{"compound": "(11-20) SiSn surface", "space_group": "P63/mmc", "system": "thickness t = 7.6 Å", "method": "PET-OMat-S (machine-learned potential)", "surface energy γ [J/m2]": 0.6}